Crystal	Space group	Theory	States at Fermi level [per eV per atom]
Mg2In	P-62m	r2SCAN	0.322